DFT results

According to MACE-MPA-0 (machine-learned potential), Pb2MgMoO6 [Fm-3m] has a Hill shear modulus of 57.56 GPa, a Young's modulus E in the Hill approximation of 150.7 GPa, a structural energy difference relative to the I4/m form of 11.84 meV atom⁻¹, a Hill-averaged Poisson ratio of 0.309, a longitudinal acoustic velocity (polycrystalline average) of 5.095 km/s and a polycrystalline transverse sound velocity of 2.678 km/s.